Calculated properties

Within r2SCAN+rVV10, a surface Ir atom (bonded to 9 Ir, and to N and Zr of the adsorbate; 0.2 Å above the adsorbate-free surface's top heavy atom; one of 2 alike) beside reacted ZrCp(NMe2)3 (split into C9H17N2Zr (on Ir) and C2H6N (on Ir)) on bare Ir(111) (coverage 0.98 per nm²) (remark: other products may be lower) is found to have a shortest bond length Ir-Ir of 2.68 Å, a longest bond length Ir-Ir of 2.84 Å, a bond length Ir-N (to the adsorbate) of 2.18 Å and a bond length Ir-Zr (to the adsorbate) of 2.88 Å.